Computed values

With PBEsol on HSE06 geometries, we obtain for titanium substituting for magnesium adjacent to a missing oxygen atom (TiMg–VO) in periclase (MgO) (charge +1, spin 1/2, about C2v symmetry, nucleus: Ti with 5 O at 2.01 to 2.13 Å, part of the defect and with the most spin) (remark: transition-metal guests' couplings missed their lab check; much of the isotropic part may be the PAW potential's error; the orbital term is left out, and may be large) a ⁴⁷Ti isotropic hyperfine coupling constant of 24.8 MHz.
Calculations on germanium substituting for gallium adjacent to titanium substituting for gallium (GeGa–TiGa) in monoclinic Ga2O3 (charge +1, spin 1/2, on the Ga site with 4 O at a mean 1.84 Å and the Ga site with 6 O at a mean 2.00 Å, about C1 symmetry, nucleus: Ti with 6 O at 1.96 to 2.13 Å, part of the defect and with the most spin) with r2SCAN on HSE06 geometries (remark: transition-metal guests' couplings missed their lab check; much of the isotropic part may be the PAW potential's error; the orbital term is left out, and may be large; in a test radical the isotropic part was over 25% off the all-electron value) yield a ⁴⁷Ti isotropic hyperfine coupling constant of 24.9 MHz.
With r2SCAN on HSE06 geometries, we obtain for titanium substituting for aluminum adjacent to zinc substituting for aluminum (TiAl–ZnAl) in w-AlN (charge +1, spin 1/2, about Cs symmetry, nucleus: Ti with 4 N at 1.89 to 1.93 Å, part of the defect, 4.95 Å from the atom with the most spin) (remark: transition-metal guests' couplings missed their lab check; in a test radical the isotropic part was over 25% off the all-electron value) a ⁴⁷Ti isotropic hyperfine coupling constant of -2.61 MHz and a ⁴⁷Ti anisotropic hyperfine coupling b (A∥ = a + 2b) of -0.21 MHz.
With PBEsol on HSE06 geometries, we obtain for fluorine substituting for oxygen adjacent to titanium substituting for hafnium (FO–TiHf) in baddeleyite-type HfO2 (charge 0, spin 1/2, on the O site with 3 Hf at a mean 2.08 Å, about C1 symmetry, nucleus: Ti with 6 O at 2.00 to 2.32 Å and 1 F at 2.21 Å, part of the defect and with the most spin) (remark: transition-metal guests' couplings missed their lab check; much of the isotropic part may be the PAW potential's error; the orbital term is left out, and may be large) a ⁴⁷Ti isotropic hyperfine coupling constant of 36.5 MHz.
With DD-PBE0 on HSE06 geometries, we obtain for magnesium substituting for titanium adjacent to a missing oxygen atom (MgTi–VO) in tetragonal SrTiO3 [I4/mcm] (charge +1, spin 1/2, on the O site with 4 Sr and 2 Ti at a mean 2.49 Å, about C1 symmetry, nucleus: Ti with 5 O at 1.76 to 1.95 Å, 1.94 Å from the atom with the most spin) (remark: this charge is never the stable one; some of the distortion may be the host's own) a ⁴⁷Ti isotropic hyperfine coupling constant of 5.09 MHz, a ⁴⁷Ti anisotropic hyperfine coupling b (A∥ = a + 2b) of -0.08 MHz, a CQ(⁴⁷Ti) of 44.4 MHz and a N↑ − N↓ in the atom's Voronoi cell of -0.036 electrons.
Calculations on osmium substituting for titanium (OsTi) in rutile TiO2 (charge +2, spin 1, about C2h symmetry, nucleus: Ti with 6 O at 1.84 to 2.09 Å, 3.05 Å from the atom with the most spin, mean of 2 alike) with r2SCAN on HSE06 geometries (remark: hardly checked against measurements for such a metal; in a test radical the isotropic part was over 25% off the all-electron value) yield a ⁴⁷Ti isotropic hyperfine coupling constant of -6.48 MHz and a ⁴⁷Ti anisotropic hyperfine coupling b (A∥ = a + 2b) of -0.67 MHz.
Calculations on phosphorus substituting for silicon adjacent to titanium substituting for silicon (PSi–TiSi) in beta-Si3N4 [P63/m] (charge -2, spin 1/2, about C1 symmetry, nucleus: Ti with 4 N at 1.93 to 1.99 Å, part of the defect and with the most spin) with PBEsol on HSE06 geometries (remark: transition-metal guests' couplings missed their lab check; much of the isotropic part may be the PAW potential's error; the orbital term is left out, and may be large) yield a ⁴⁷Ti isotropic hyperfine coupling constant of 21.5 MHz.
Calculations on titanium substituting for zirconium adjacent to an oxygen self-interstitial (Ti_Zr–O_i) in baddeleyite (ZrO2) (charge +1, spin 1/2, about C1 symmetry, nucleus: Ti with 7 O at 1.87 to 2.35 Å, part of the defect, 2.98 Å from the atom with the most spin) with HSE06 (remark: transition-metal guests' couplings missed their lab check) yield a ⁴⁷Ti isotropic hyperfine coupling constant of 0.73 MHz and a ⁴⁷Ti anisotropic hyperfine coupling b (A∥ = a + 2b) of 0.10 MHz.
With DD-PBE0 on HSE06 geometries, we obtain for chlorine substituting for carbon adjacent to titanium substituting for silicon (ClC–TiSi) in 4H-SiC (4H polytype, charge +2, spin 1/2, on the quasi-cubic site of C and the quasi-cubic site of Si, about Cs symmetry, nucleus: Ti with 4 C at 1.96 to 2.34 Å, 1 Cl at 2.42 Å and 1 Si at 2.62 Å, part of the defect and with the most spin) (remark: transition-metal guests' couplings missed their lab check; much of the isotropic part may be the PAW potential's error; the orbital term is left out, and may be large) a ⁴⁷Ti isotropic hyperfine coupling constant of 31.1 MHz.
Calculations on Ti on Y's site in cubic Y2O3 [Ia-3] (charge 0, spin 1/2, on the Y site with 6 O at a mean 2.28 Å, about S6 symmetry, nucleus: Ti with 6 O at 2.14 to 2.16 Å, part of the defect and with the most spin) with HSE06 (remark: transition-metal guests' couplings missed their lab check; much of the isotropic part may be the PAW potential's error; the orbital term is left out, and may be large) yield a ⁴⁷Ti isotropic hyperfine coupling constant of 34.4 MHz.